[rev-vdW-DF2 on r²SCAN+rVV10 geometries] hydrogenated amorphous silicon nitride (SiN:H) with 20% H (modelled as Si44N62H26), one NH3 molecule, at one cell's lowest site, centred 2.23 Å from the nearest atom of the undisturbed glass, closest contact N to H 2.13 Å (remark: not checked against measurements; the glass is a bond-switching model; for the intact gas, which may also react with the glass): E_sol (vs. free gas, < 0 if bound) = -0.81 eV
[r²SCAN on r²SCAN+rVV10 geometries] organosilicate glass (SiCOH) with one methyl group to three Si (modelled as Si30C10O55H30), reaction Si-O + H2 → Si-H + H-O of one molecule with one Si-O bond, mean over 3 typical bonds (remark: the same calculation in r2SCAN+rVV10 missed its lab check on reaction energies; the glass is a bond-switching model): Δ_rE relative to the infinitely separated molecule and glass, negative if exoergic = 1.49 eV
[CCSD(T)//ωB97X-D3(BJ)] the gas-phase dissociative ionization e⁻ + PH(OMe) → PH⁺ + OCH3 + 2 e⁻ (remark: not checked against measurements): thermochemical threshold E_th(0 K) = 13.45 eV
[LAK on r²SCAN geometries] amorphous InGaZnO4 quenched at 3 K/ps, O atom (bonded to 1 Ga and 3 Zn; to 1 Ga and 2 Zn without the defect; 3.75 Å from the defect) at an O vacancy (charge +2; the missing O was bonded to 1 In, 1 Ga and 1 Zn; nearest metals Zn at 2.2 Å, Ga at 2.5 Å, In at 2.7 Å, Ga at 3.2 Å and In at 3.4 Å) (remark: such values missed their lab check; a learned potential made the glass): ¹⁷O QCC (C_Q) = 4.05 MHz
[optB88-vdW//rev-vdW-DF2] HCHO(ads) → CH2(ads) + O(ads) on the Rh(211) surface (remark: the same calculation in rev-vdW-DF2 missed its lab check): activation energy from the adsorbed reactant = 0.98 eV, TS energy vs. gas-phase reactant = -0.44 eV
[PBEsol on HSE06 geometries] m-hafnium oxide, complex of a substitutional F impurity at the O site and a substitutional C impurity at the O site, charge 0, spin 1/2, on the O site with 4 Hf at a mean 2.20 Å and the O site with 3 Hf at a mean 2.08 Å, about C1 symmetry, nucleus: Hf with 5 O at 2.07 to 2.17 Å, 1 F at 2.21 Å and 1 C at 2.23 Å, 2.23 Å from the atom with the most spin (remark: this charge is never the stable one; the isotropic part lacks core polarization): ¹⁷⁷Hf isotropic hyperfine parameter a_iso = 66.9 MHz, ¹⁷⁷Hf anisotropic hyperfine parameter b (A∥ = a + 2b) = 11.3 MHz
[scalar-relativistic r²SCAN] neutral Ge atom interacting with a neutral La atom in vacuum, lowest electronic state found, relative to the separate atoms (remark: not checked against measurements): pair potential V(r) at r = 0.3 Å = 10533.2 eV, pair potential V(r) at r = 0.35 Å = 7137.6 eV, pair potential V(r) at r = 0.4 Å = 4928.5 eV, pair potential V(r) at r = 0.45 Å = 3457.4 eV, pair potential V(r) at r = 0.5 Å = 2508.3 eV, pair potential V(r) at r = 0.6 Å = 1416.0 eV
[CCSD(T)//ωB97X-D3(BJ)] gas-phase dissociative ionization e⁻ + InMe(CF3) → In(CF3) + CH3⁺ + 2 e⁻ (remark: not checked against measurements): thermochemical threshold E_th(0 K) = 10.68 eV
[rev-vdW-DF2] an adlayer of CH3O on Si-terminated HfSi(210) (axes b < c < a), 1.07 nm² cell: work function of the adsorbate-covered surface at 5.6 per nm² = 3.57 eV, average QTAIM (Bader) charge per adsorbate at 5.6 nm⁻² = -0.58 e, work function of the adsorbate-covered surface at 7.5 per nm² = 3.44 eV, average QTAIM (Bader) charge per adsorbate at 7.5 nm⁻² = -0.58 e
[r²SCAN+rVV10] layered hexagonal (held flat) AlN with In on 33.3% of the cation sites, clamped to the wurtzite phase's (0001) plane at -2% biaxial strain, one quasi-random Al32In16N48 cell (remark: not checked against measurements): total energy difference with respect to the wurtzite-phase film = 654.6 meV per formula unit
[HSE06 on r²SCAN geometries] a-In–Ga–Zn–O with cation ratio In:Ga:Zn = 4:2:3, O atom (bonded to 2 Ga and 1 Zn; 1.88 Å from the defect) at interstitial H (charge -1; as a hydroxyl; nearest metals Zn at 2.7 Å, Ga at 2.7 Å, Zn at 2.7 Å, In at 2.8 Å and In at 3.0 Å) (remark: such values missed their lab check; a learned potential made the glass; metals trap two of the electrons, and in HSE06 such forms are almost never as stable as charge +1; includes a lasting rearrangement of the glass): ¹⁷O QCC (C_Q) = 4.50 MHz
[r²SCAN+rVV10] Ga0.75Sc0.25N:Gd (2.08 cat%), layered hexagonal structure with the layers fixed flat, stress-free, one quasi-random Ga35Sc12GdN48 cell (remark: not checked against measurements): cell length a = 3.431 angstrom, unit-cell edge c = 4.578 angstrom
[transition-state theory on optB88-vdW//r²SCAN+rVV10] bare Co(0001), reaction [C6H5N]H* + MoO2Cl2 → [C6H5N]MoO2Cl* + HCl at a full inhibitor layer of aniline (bound by aniline → C6H6N* + ½ H2; 2.0 per nm²), 1.47 nm² cell, gas at 10 Pa (remark: not checked against measurements; from a constrained structure, not a true saddle; the separated products may be too high; with estimated vibrations): log10 of the site-normalized net reaction rate in s⁻¹ at 250 °C, with competing channels neglected = 4.2, log10 of the site-normalized net reaction rate in s⁻¹ at 400 °C, with competing channels neglected = 4.1, log10 of the site-normalized net reaction rate in s⁻¹ at 550 °C, with competing channels neglected = 3.8
[HISS] Ga vacancy with added H near the interface of amorphous SiO2 on amorphous InGaZnO4 (model 2), 2.4 Å into the amorphous InGaZnO4 from interface 1 (remark: one site in one model; includes a wider rearrangement of the stack; the defect moves or rebonds away from this site; not checked against measurements): energy released on binding a free H atom, with the defect in charge state +1 both before and after = 3.87 eV
[HSE] Al2SiO5-covered GaN(0001), Ga atom (bonded to 4 N at 1.89 to 1.95 Å; 1.7 Å into the GaN from the interface at the N face (000-1) of GaN) in a stack (remark: one small model of the interface): q_IAO(Ga) in the ground state = 0.86 e
[HSE06-D3(BJ)//r²SCAN+rVV10] amorphous SiO2 with 4.1 OH per nm², reaction O-[C3H9Si]* + Hf(NO3)4 → O-Hf(NO3)3* + [C3H9Si]NO3 at a full inhibitor layer of (dimethylamino)trimethylsilane (bound by SiMe3(NMe2) + H* → SiC3H9* + C2H7N; 2.8 per nm²), 1.45 nm² cell (remark: not checked against measurements; one patch of a glass that a learned potential made; the slab has a lower form): saddle-point energy relative to the isolated reactants = 1.67 eV, activation energy E_a referenced to the adsorbed state = 2.33 eV, ΔE, separated reactants → adsorbed products = 0.85 eV, overall energy change of reaction from isolated reactants to isolated products = 0.21 eV